First-principles data

Formula; Symmetry; System; Functional; Remark; Result
scheelite-type CaZnF₄; -; -; DFT-HSE06; -; calculated electronic band gap 7.84 eV
Pd6In2B; P63mc; -; DFT-PBEsol; -; volume per atom 14.8 Å3/atom
Mn₂Fe₂₁B₆; Fm3̄m; -; DFT-r2SCAN; -; "mass density 7.35 g/cm³; energy relative to competing phases 52 meV/atom; cohesive energy 5.00 eV atom⁻¹; DOS at EF 0.69 per eV per atom"
W₁₈TcS₃₅; P3m1; -; r2SCAN+rVV10; -; formation energy from the elements -0.84 eV atom⁻¹
RbLi₂Sc₃O₆; R3m; -; r2SCAN+rVV10; -; "modulus of rigidity 66 GPa; Young modulus 166 GPa"
Sr₈O₇(O₂); C2/c; -; DFT-r2SCAN; -; "mass density 4.94 g/cm³; energy relative to competing phases 40 meV/atom; cohesive energy 5.13 eV atom⁻¹"
YSn₃(001) surface; Amm2; -; DFT-r2SCAN; on the first side of (001), N next to Y, H to Sn and Y; "r2SCAN activation energy for dissociation of adsorbed NH₃ 1.52 eV; Ea(NH₃(g) dissociative adsorption, r2SCAN) 0.65 eV; transition-state (TS) energy for NH₃ splitting at the r2SCAN level 0.65 eV"
rock-salt aluminum nitride(100) surface; -; atoms: as cut, against: Si; band alignment (HSE06, as a correction to r2SCAN+rVV10); -; "CBO with respect to Si (HSE06) 5.88 eV; HSE06 valence band offset Ev(Si) − Ev(material) -0.85 eV; lower of the electron and hole barrier heights from silicon calculated with HSE06 -0.85 eV"
HoErWB6; Pbam; (010) surface; r2SCAN+rVV10; -; surface energy σ 2.70 J/m^2
Au₃TaTe₄; P4̄3m; H interstitial defect; the study of a defect in HSE06 (with r2SCAN+rVV10's lattice and size correction); -; "donor level below the CBM (HSE06) 1.51 eV; EA − E_VBM of the defect (HSE06) 0.26 eV; deepest defect transition level measured from the nearer of the VBM and CBM (HSE06) 0.26 eV; HSE06 ΔE_form(H_i, q = +1) at the top of the valence band with the chemical potential taken from H₂ gas 1.69 eV"
AuP5O13; Cc; interstitial H; r2SCAN+rVV10, against HSE06's band edges; -; "position of the defect's donor level below E_CBM 2.27 eV; acceptor level above the VBM 0.69 eV; distance of the deepest charge transition level from the closer band edge 0.69 eV; ΔE_form(H_i, q = +1) at the VBM 0.51 eV"
RaIn₂Te₄; Cccm; -; DFT-HSE06; -; calculated electronic band gap 1.92 eV